Calculated properties

r2SCAN meta-GGA run on Nb5Se2S2 (space group C2/m) finished: volume per atom = 18 Å³/atom
r2SCAN+U run on T′-phase CuPr2O4 finished: thermal-conductivity-weighted median phonon mean free path Λ_50 at 300 K (Boltzmann transport, r2SCAN with Hubbard U) = 14.2 nm, relative weight of four-phonon processes in the scattering of heat-conducting phonons at 300 K (r2SCAN+U Boltzmann transport) = 7.0 %, normalised phonon thermal conductivity κ_ph/κ_ph,bulk at grain size d = 50 nm and T = 300 K (r2SCAN+U) = 64.2 %
r2SCAN meta-GGA run on HfCu4Te4 (space group No. 215) (remark: without LO-TO splitting) finished: ω_max(Γ) = 224 cm^-1
HSE06 hybrid DFT run on Ag2CdSiTe4 (space group I-42m) finished: theoretical lowest direct bandgap = 1.07 eV
r2SCAN meta-GGA run on Al2Ti3O (space group No. 213) finished: magnetization M = 0.0 μB per atom
r2SCAN meta-GGA run on CaCuSi2 (space group Cmcm) finished: magnetization M = 0.0 μB per atom
HSE06+D3 run on CdAg2SiTe3S (space group No. 8) finished: theoretical bandgap = 1.3 eV
r2SCAN, for the best-conducting or the mean polarisation run on GaAg2Ca (space group No. 62) (remark: above a zero of ε1 at 0.81 eV that is too damped to count) finished: energy of the lowest-lying plasmon mode for the most conducting or the mean polarization = 9.53 eV